Within r²SCAN on r²SCAN+rVV10 geometries, a surface Ga atom (bonded to 5 O; 1.7 Å below the adsorbate-free surface's top heavy atom) beside reacted GaEt3 (split into C4H10Ga (on O) and C2H5 (on Ga)) on bare β-Ga2O3(010) (coverage 0.73 per nm²) (remark: the surface is metastable, as it has a lower form; other products may be lower) is found to have a ground-state QTAIM charge of Ga of 1.94 e and a Bader atomic charge q(Ga) in the core-hole final state, hole charge counted of 2.31 e.

Within LAK on r²SCAN geometries, an O atom (bonded to 1 In and 2 Ga; 3.37 Å from the defect) at an O vacancy holding one H (charge -1; as H on metal; the missing O was bonded to 2 In and 1 Ga; nearest metals Ga at 1.9 Å, In at 2.3 Å, In at 2.5 Å, In at 3.6 Å and Ga at 3.7 Å) in amorphous indium-gallium oxide (1:1 In:Ga) (remark: such values missed their lab check; a learned potential made the glass; it may ionize in a larger cell; metals trap two of the electrons, and in HSE06 such forms are almost never as stable as charge +1) is found to have a NQCC C_Q for ¹⁷O of 4.93 MHz.

the Pt(110)/Hf₀.₅Zr₀.₅O₂(100)/Pt(110) heterostructure in short circuit with Hf₀.₅Zr₀.₅O₂ in the P42/nmc phase (8 cation planes thick, ordered alloy, clamped to the polar phase's lattice, pseudocubic indices, fourfold axis in the plane along the polar phase's long axis, fcc Pt strained to fit the film, abrupt single-domain model, at the narrower of its two interfaces) was studied in r²SCAN+rVV10 (remark: not checked against measurements; the electrode is strained by up to 5.7%; an electrode reconstructed; the film reconstructed here), where its N_contacts/A for O(film)–Pt(electrode) equals 7.6 per nm², its shortest O(film)–Pt(electrode) distance equals 2.02 Å, its mean interfacial bond length between film O and electrode Pt equals 2.06 Å, its N_contacts/A for Hf(film)–Pt(electrode) equals 7.6 per nm², its shortest Hf(film)–Pt(electrode) distance equals 2.74 Å and its mean interfacial bond length between film Hf and electrode Pt equals 3.23 Å.

Within r²SCAN+rVV10, a shorted capacitor of polar (Pca21) HfO2 (111) between Re(0001) electrodes (6 cation planes thick, hcp Re strained to fit the film, abrupt single-domain model, polarization counted from cubic fluorite, at the interface that the polarization points toward) (remark: not checked against measurements) is found to have a d_int (last cation plane of the film to first plane of the electrode) of 2.89 Å, a buckling Δz of the first electrode plane of 0.33 Å, a QTAIM charge per unit area on the closer half of the electrode of -0.63 e/nm², an average net charge on the film's outermost oxygen atoms from Bader analysis of -1.29 e and a signed distance from the film's outermost cation plane to its outermost oxygen atom (outward positive) of 0.75 Å.

a SnSSe (S-Sn-Se from the bottom) on ZrS₂ bilayer sliding from AbC AcB to AbC BaC stacking (atomic planes listed from the bottom, A/B/C for anions, layers strained to share one in-plane unit cell) was studied in optB86b-vdW (remark: not checked against measurements; sensitive to the choice of valence shells), where its E_bind in the AbC AcB configuration equals 20.61 meV/Å², its interlayer sliding energy barrier E_b from AbC AcB stacking order equals 19.86 meV per unit cell, its areal energy barrier to sliding, leaving the AbC AcB stacking configuration equals 1.675 meV/Å², its interlayer sliding energy barrier E_b from AbC BaC stacking order equals 9.53 meV per unit cell and its τ_max for interlayer sliding out of AbC AcB stacking equals 364 MPa.

antipolar orthorhombic (Pbca) ZrO2 with Sc on 6.25% of the cation sites and Cl on 3.12% of the anion sites (stress-free, one quasi-random Zr30Sc2O62Cl2 cell) was studied in DFT (LDA) (remark: not checked against measurements), where its shortest cell edge in the pseudocubic setting equals 5.007 Å, its intermediate-length cell edge in the pseudocubic setting equals 5.052 Å and its longest cell edge in the pseudocubic setting equals 5.236 Å.

The reaction Si-Si + NH3 → Si-NH2 + H-Si of one molecule with one Si-Si bond in Si₄₀O₇₀ model of amorphous SiOₓ with x = 1.75 (on average for 3 bonds taken as representative) was studied in PBE0-D3(BJ) on r²SCAN+rVV10 geometries (remark: barely checked against measurements; the glass is a bond-switching model; probably about 0.2 eV too low, to judge by coupled cluster on molecules; many such bonds gave no path; at some sites the search may have missed a lower form), where its E_TS (vs. free gas + empty glass) equals 2.96 eV.

Within PBEsol ΔSCF on HSE06 geometries, an O atom (bonded to 4 Hf at 2.09 to 2.51 Å; 4.2 Å from the defect's centre; 3.6 Å into the amorphous HfO2 from the SiO2/HfO2 interface nearest the channel's upper face) at an O vacancy (charge +2; 4.5 Å into the amorphous HfO2 from the SiO2/HfO2 interface nearest the channel's upper face) in a stack of HfO₂ on Si(001) with an interfacial SiO₂ layer (remark: atoms' shifts narrowly missed their lab check; one small model of the interface; includes a wider rearrangement of the stack; a final state kept from drawing electrons into an empty level; includes this model's interface dipole) is found to have an O 1s binding energy shift with respect to the average peak position within the amorphous SiO₂ on top of the channel without the defect of -1.05 eV, an initial-state part of the O 1s shift relative to the mean line inside the amorphous SiO₂ on the channel's upper face without the defect of 0.35 eV and a screening contribution to the O 1s CLS vs. the mean line in defect-free amorphous SiO₂ on the upper face of the channel of -1.40 eV.

a superlattice of alternating (110) layers of perovskite BaTiO₃ and BaSnO₃ (2 and 2 cation planes in turn, stress-free, space group Pma2, pseudocubic axes a ≤ b) was studied in DFT-PBEsol (remark: not checked against measurements), where its unit cell parameter a equals 4.033 Å, its b equals 4.033 Å, its lattice parameter c equals 4.109 Å, its formula unit volume V_fu equals 66.85 Å^3 and its average M–X–M angle between connected octahedra equals 176.4 deg.

Within HSE06 ΔSCF on r²SCAN+rVV10 geometries, an N atom (in C8H20N2OTa; bonded to 2 C and Ta) of the adsorbed product of the step O-Ta(NtBu)(NEt2)2* + H2O → O-Ta(NtBu)(NEt2)(OH)* + HNEt2 (earlier: Ta(NtBu)(NEt2)3 binds at O-H and loses NEt2 as HNEt2) on amorphous Ta₂O₅ with a surface OH density of 4.7 nm⁻² (at a coverage of 0.79/nm²) (remark: not checked against measurements; one small patch, and a learned potential made the glass; the surface is metastable, as it has a lower form; the product may have lower forms) is found to have a shift in N 1s binding energy relative to N bonded to 2 C and Ta in gaseous TBTDET of 0.14 eV.

Within RPBE//r²SCAN+rVV10, the reaction H2O → OH* + H* (dissociative adsorption) on bare GaN(10-10) (0.99 nm² cell) (remark: not checked against measurements) is found to have a reaction energy ΔE, separated reactants → product of -1.54 eV and a reaction energy for the lowest-energy site found, from separated reactants to product of -1.90 eV.

Within DFT-r2SCAN, Ti solute atom at the [001] symmetric tilt Σ5 (310) grain boundary in face-centred cubic Al (1.01 nm² per solute atom) (remark: this method missed its lab check; may depend on the cell's size) is found to have a segregation energy at the most stable site, relative to a substitutional site in bulk Al (negative = favorable segregation) of -0.12 eV.

Within r²SCAN+rVV10, the band of the symmetric Al-O stretch of OH bonded to two Al (one mode per cell) on amorphous Al2O3 with 7.2 OH per nm² (1.1 nm² cell) (remark: such values missed their lab check in r2SCAN+rVV10; one small patch, and a learned potential made the glass; less sure, as it couples to atoms that were held) is found to have a ν̃_harm of 632 cm^-1.

S trapped at a vacancy in Co (Fm-3m) (ferromagnetic, vacancies in equilibrium, under 1 bar of S2, if no compound forms) was studied in PBEsol on rescaled RPBE geometries (remark: not checked against measurements; it has a very soft mode at the vacancy, so its vibrations are rough; beyond the dilute limit, so only a formal value), where its log₁₀ solubility of S (S/host atomic ratio) at 100 °C equals 5.2, its log₁₀ solubility of S (S/host atomic ratio) at 400 °C equals 1.7 and its log₁₀ solubility of S (S/host atomic ratio) at 800 °C equals 0.2.

Within DFT-r2SCAN, Cu on Al's site in ScAl (Pm-3m) is found to have a Cu Bader charge of -1.26 e, a Cu site moment, m(Cu) of 0 μ_B, a relaxation volume ΔV_rel of -2.6 Å^3, a minimum Cu-Sc distance of 2.82 Å and a minimum Cu-Al distance of 3.31 Å.

A calcium–zinc defect pair (Ca_{Al}–Zn_{Al}) in wurtzite aluminum nitride (charge -1, spin 1/2, about Cs symmetry, nucleus: Zn with 4 N at 1.99 to 2.03 Å, part of the defect, 2.03 Å from the atom with the most spin) was studied in DFT-HSE06 (remark: the isotropic part lacks core polarization), where its ⁶⁷Zn principal hyperfine coupling constant (smallest in magnitude) equals -15.1 MHz, its principal component of A(⁶⁷Zn) with the second-largest absolute value equals -22.9 MHz and its zinc-67 hyperfine interaction along the principal axis of strongest coupling equals -23.9 MHz.

Within DFT-HSE06, gold in an interstitial position (Auᵢ) in argutite (germanium dioxide) is found to have a d_NN(Au–O) at q = +5 of 1.89 Å, a d_NN(Au–O) at q = +4 of 1.89 Å, a d_NN(Au–O) at q = +3 of 1.87 Å, a d_NN(Au–O) at q = +2 of 1.93 Å and a d_NN(Au–O) at q = +1 of 1.98 Å.

Si on Hf's site next to interstitial Cu in monoclinic HfO2 (P21/c) (charge 0, C1 symmetry, local vibrational mode: the 2nd highest of 2, mainly a stretch of O-Si) was studied in DFT-r2SCAN (remark: its lab check passed, but had no case like this), where its ν_harm equals 914 cm^-1, its harmonic vibrational frequency with silicon-30 substituted for the defect's silicon-28 atom equals 908 cm^-1 and its harmonic wavenumber after ¹⁶O → ¹⁸O isotopic substitution of one oxygen atom 1.64 Å from the defect's silicon equals 883 cm^-1.

A Ga atom (bonded to 4 O; 3.86 Å from the defect) at an O vacancy holding one H (charge +1; as H on metal; the missing O was bonded to 1 In and 2 Ga; nearest metals Ga at 1.8 Å, Ga at 1.9 Å, In at 2.1 Å, Ga at 3.0 Å and Ga at 3.3 Å) in amorphous indium-gallium oxide (1:2 In:Ga) was studied in DFT-r2SCAN (remark: not checked against measurements; a learned potential made the glass; without the cell's charged background, about 0.2 eV higher per unit of positive charge; with the core hole its sign may differ), where its initial-state contribution to the Ga 1s binding energy shift from the average over Ga atoms in the defect-free film equals 0.33 eV and its initial-state gallium 1s core-electron binding energy minus that of the same atom without the defect equals -0.02 eV.

Within transition-state theory on r²SCAN+rVV10, the etch step (*O)3Si(OCH3) + HF(g) + H2O(g) → (*O)3SiF + CH3OH(g) + H2O(g) (HF replacing OCH3, with H2O as the proton's relay) on α-cristobalite SiO2(101) with 4.9 OCH3 per nm² (1.63 nm² cell) (remark: this method missed its lab check on barriers; the products lie above the transition state) is found to have a log10 of the rate constant in s⁻¹ for reaction from the adsorbed state at 25 °C of -2.5, a log10 of the rate constant in s⁻¹ for reaction from the adsorbed state at 250 °C of 3.3 and a log10 of the rate constant in s⁻¹ for reaction from the adsorbed state at 600 °C of 6.3.

An O atom (bonded to 2 In and 3 Zn; 3.03 Å from the defect) at interstitial H (charge -1; as H on metal; nearest metals In at 1.8 Å, Zn at 2.7 Å, In at 2.8 Å, Zn at 2.9 Å and Zn at 2.9 Å) in amorphous indium-zinc oxide (1:5 In:Zn) was studied in DFT-r2SCAN (remark: not checked against measurements; a learned potential made the glass; usually not the lowest form at this charge; includes a lasting rearrangement of the glass; without the cell's charged background, about 0.2 eV higher per unit of positive charge; with the core hole its sign may differ), where its initial-state contribution to the O 1s binding energy shift from the average over O atoms in the defect-free film equals -0.11 eV and its initial-state oxygen 1s core-electron binding energy minus that of the same atom without the defect equals -0.14 eV.

Within r²SCAN+rVV10//rev-vdW-DF2, the reaction Ni(iPr-dad)2* → Ni(iPr-dad)* + iPr-dad* on Ni/Si-terminated NiSi(111) precovered with 2.6 Si per nm² (1.54 nm² cell, iPr-dad: 1,4-diisopropyl-1,4-diazabutadiene) (remark: the same calculation in rev-vdW-DF2 missed its lab check on clean surfaces' barriers; the saddle has no imaginary mode on a rigid slab; the surface itself rearranges; the clean surface's value is doubtful; DFT didn't follow the whole path; it binds differently on the clean surface) is found to have a transition-state destabilisation relative to the clean surface, both energies referenced to the gas (positive = less stable) of 0.45 eV.

Within PBEsol ΔSCF on r²SCAN+rVV10 geometries, a surface Mo atom (bonded to 10 Mo, and to O of the adsorbate; 0.1 Å above the adsorbate-free surface's top heavy atom; one of 3 alike) beside intact adsorbed Hf(OiPr)4 on pristine Mo(110) (at a coverage of 0.65/nm²) (remark: its lab check passed, but had no case like this) is found to have a Mo 3d5/2 BE (vs. E_F, one-point calibration to experiment) of 227.89 eV and a Mo 3d5/2 binding energy shift relative to the substrate peak of -0.01 eV.

Within TASK on r²SCAN geometries, Cl-doped Zn₂SnO₄ (P₄₁₂₂), 6.25% Cl_O, 3.1×10²¹ cm⁻³ (periodic array of neutral dopants, site beside 3 Zn and 1 Sn, at the undoped r2SCAN lattice, no spin-orbit coupling) (remark: not checked against measurements) is found to have a Fermi level relative to the conduction band minimum of the undoped host at the same electron concentration with a jellium background of 1.843 eV.